DFT results

| compound | space group | functional | remark | result |
|---|---|---|---|---|
| GeCO4 | I-4 | PBEsol | without LO-TO splitting | highest phonon wavenumber at q = 0 (without LO–TO splitting) 991 cm⁻¹ |
| ZrHf3Si3Ge | Pm | LDA | - | electronic DOS in a window of about ±0.2 eV centered on the Fermi energy 0.276 states/eV per atom |